At the PBE0-D3(BJ)/SMD//B3LYP-D4 level, the aqueous cleavage of the Si-Si bond of SiH(OH)2-SiH3 (a cluster model of silicon) by HF (3 further explicit waters, etchant at 1 mol/L, associative path) (remark: this method missed its lab check) shows a ΔG‡(25 °C, largest rise from reactants or any earlier minimum) of 69.9 kJ/mol and a log10(k_Eyring/s⁻¹) per bond at 25 °C with 1 mol/L etchant of 0.5.
According to ωB97M-V/C-PCM//B3LYP-D4, HF-facilitated water attack on cluster-modeled SiO2 (Si(OH)3-OSi(OH)3) with Si-O bond rupture in an aqueous medium (associative pathway, 3 additional explicit waters, etchant concentration 1 mol/L) (remark: this method missed its lab check) has a ΔG‡(25 °C, largest rise from reactants or any earlier minimum) of 98.0 kJ/mol and a log10(k_Eyring/s⁻¹) per bond at 25 °C with 1 mol/L etchant of -4.4.
According to ωB97M-V/SMD//B3LYP-D4, the aqueous cleavage of the Si-H bond of Si(AsH2)(SiH3)(OH)-H (a cluster model of silicon with arsenic) by water (alternative associative route rather than the lowest found, in neat water with 3 additional explicit waters) (remark: this method missed its lab check) has a ΔG‡(25 °C, largest rise from reactants or any earlier minimum) of 110.4 kJ/mol.
According to ωB97M-V/C-PCM//B3LYP-D4, the oxidative attack of HO2⁻ on the Si–Si bond of the SiF3–SiH3 cluster model of Si in water (with 3 extra water molecules treated explicitly, 1 mol L⁻¹ etchant, oxidation via a multistep mechanism) (remark: this method missed its lab check) has a ΔG‡(25 °C, largest rise from reactants or any earlier minimum) of 70.3 kJ/mol and a log10(k_Eyring/s⁻¹) per bond at 25 °C with 1 mol/L etchant of 0.5.
According to DLPNO-CCSD(T)/CBS//B3LYP-D4 plus ωB97M-V/SMD solvation, Si–O bond scission in Si(CH3)3-OSiH3, a molecular model of low-k organosilicate glass, via acidic hydrolysis with H3O⁺ in water (reactants plus 3 explicit H2O, etchant conc. 1 M, direct non-adduct route) (remark: this method missed its lab check; probably too high, as the hydronium must stay beside the bond) has a ΔG‡(25 °C, largest rise from reactants or any earlier minimum) of 99.5 kJ/mol and a log10(k_Eyring/s⁻¹) per bond at 25 °C with 1 mol/L etchant of -4.6.
According to ωB97M-V/SMD//B3LYP-D4, Si(CH3)2(OH)–CH3 + OH⁻(aq) (Si–C cleavage, low-k SiCOH cluster model) (1 M etchant, 3 more waters treated explicitly, associative channel, distinct from the lowest-lying path found) (remark: this method missed its lab check) has a ΔG‡(25 °C, largest rise from reactants or any earlier minimum) of 146.9 kJ/mol.
At the r2SCAN-D4/SMD//B3LYP-D4 level, bond-breaking attack by aqueous F⁻ on the Si–O bond of the Hf-silicate model cluster Si(OH)3–OHf(OH)3 (associative pathway, 3 additional explicit waters, etchant concentration 1 mol/L) (remark: this method missed its lab check; the metal has fewer neighbors than in many solids, so may react far more easily than its film; the metal may hold too few waters; forms with a further bridge, which can be much lower, were left out) shows a ΔG‡(25 °C, largest rise from reactants or any earlier minimum) of 67.0 kJ/mol and a log10(k_Eyring/s⁻¹) per bond at 25 °C with 1 mol/L etchant of 1.0.
According to LC-ωPBE-D3(BJ)/SMD//B3LYP-D4, the silicon nitride wet-etch step in which water, aided by H3PO4, cleaves the Si-N bond of the model cluster Si(NHSiH3)3-NH2 in aqueous solution (1 M etchant, 3 more waters treated explicitly, associative channel, distinct from the lowest-lying path found) (remark: this method missed its lab check; ωB97M-V's Si-N barriers are far below those from measured etch rates) has a ΔG‡(25 °C, largest rise from reactants or any earlier minimum) of 66.7 kJ/mol.